{"formula": "ordered Y₃Sc₀.₅In₀.₅N₄", "sg": "P2/m", "case": "neutral yttrium monovacancy (V_Y) (site 3 of 4), relative to the pure elements, supercell of 32 atoms", "xc": "r2SCAN meta-GGA", "ΔE_f [eV]": 9.63}
{"formula": "tetragonal zircon BiVO4", "sg": "I41/amd", "case": "Cd substituting for Bi, 1 in 6", "xc": "r2SCAN meta-GGA", "energy of substitution [eV]": 2.28}
{"formula": "Cu1 F12 V2", "case": "substitutional oxygen impurity at the fluorine site (O_F) (site 6 of 6) in a sheet, 2.08% O doping", "xc": "r2SCAN+rVV10", "remark": "doubtful", "IP [eV]": 8.37}
{"formula": "Co1 Cu1 Ni1 Ti1", "case": "(110) thin film, approximately 8 Å thick, with Mo on the outermost Cu sites", "xc": "HSE06 hybrid DFT", "computed electronic band gap [eV]": 0.00}
{"formula": "ordered PbSnS₁.₅Se₀.₅(10-10)", "sg": "R-3m", "case": "3.6 Å thin film", "xc": "r2SCAN meta-GGA", "surface energy per unit area [J/m²]": 0.38}
{"formula": "ordered In₀.₆Ga₀.₄Sb(100)", "sg": "I-4m2", "case": "4.5 Å thin film", "xc": "DFT-LDA", "electron affinity (EA) [eV]": 4.21}
{"formula": "ordered InSe₀.₇₅S₀.₂₅", "case": "two-dimensional structure", "xc": "r2SCAN meta-GGA", "computed largest E_g near the Fermi energy [eV]": 1.997, "computed gap between the highest occupied and lowest unoccupied levels [eV]": 1.997}
{"formula": "alpha-LaB₃O₆", "case": "substitutional hydrogen impurity at the oxygen site (H_O) (site 1 of 3), 1-in-36 replacement", "xc": "Hartree-Fock", "remark": "doubtful", "computed largest E_g near the Fermi energy [eV]": 10.59}
{"formula": "Br2 Cl4 Cs2 Zr1", "sg": "C2/m", "xc": "HSEsol", "remark": "doubtful", "effective mass of electrons [m_0]": 2.23}
{"formula": "Nb1 Ti1(110)", "sg": "P4/nmm", "case": "4.6 Å thin film", "xc": "r2SCAN meta-GGA", "average DOS within approximately ±0.2 eV of the Fermi level [states/eV per atom]": 1.319}
{"formula": "In5 Pd1 Zr1", "sg": "P4/mmm", "xc": "r2SCAN+SOC", "remark": "doubtful: it includes the strain energy of another functional's geometry", "heat of formation [eV atom⁻¹]": -0.35}
{"formula": "ordered Ge₀.₇₅Si₀.₂₅(010)", "sg": "Pmm2", "case": "6.5 Å slab, dangling bonds saturated with H", "xc": "HSE12s", "electron affinity (EA) [eV]": 3.38}
{"formula": "F6 Li2 Pb1", "sg": "R3", "case": "neutral interstitial lithium (Liᵢ), 36-atom simulation cell", "xc": "r2SCAN meta-GGA", "total spin magnetic moment of the cell [μ_B]": 1, "highest spin magnetic moment among all atomic sites [μ_B]": 0.215}
{"formula": "Ag1 Al1 Ge1 Se4", "sg": "I-4", "case": "substitutional chlorine impurity at the selenium site (Cl_Se), 1-in-20 replacement", "xc": "r2SCAN meta-GGA", "computed largest E_g near the Fermi energy [eV]": 0.670, "computed gap between the highest occupied and lowest unoccupied levels [eV]": 0.670, "observed": "undoped Ag1 Al1 Ge1 Se4 (phase not stated): optical gap 2.02 eV (298 K)"}
{"formula": "ordered Hg₀.₅Cd₀.₅S₀.₅Te₀.₅", "sg": "R3m", "case": "substitutional phosphorus impurity at the sulfur site (P_S), 1-in-7 replacement", "xc": "PBEsol+D3(BJ)", "remark": "doubtful: it includes the strain energy of another functional's geometry", "energy of substitution [eV]": 1.47}
{"formula": "P4 W1", "sg": "C2/c", "case": "substitutional tellurium impurity at the phosphorus site (Te_P) (next to 2 P and 2 W), 1-in-24 replacement", "xc": "r2SCAN meta-GGA", "average DOS within approximately ±0.4 eV of the Fermi level [states/eV per atom]": 0.193}